Calculated properties

Calculations on tetragonal titanium tantalum silicide Ti₂TaSi₂ (P4/mbm) with PBEsol yield a calculated band-gap energy of 0.00 eV.